Simulation summary

| Crystal | System | Theory | Remark | Work function of the uncoated surface [eV] |
|---|---|---|---|---|
| clean Cu(100) | ordered monolayer of the thiol C11H24OS (R-SH → RS* + ½ H2, R = 11-hydroxyundecyl), 5.26 molecules/nm², 2 per cell | rev-vdW-DF2 | not checked against measurements | 4.82 |
| clean Mo(110) | ordered monolayer of the alkyne C10H18 (R-C≡CH → RCC* + ½ H2, R = octyl), 4.77 molecules/nm², 1 per cell | optB88-vdW on rev-vdW-DF2 geometries | not checked against measurements; noisy by about 0.05 eV | 4.84 |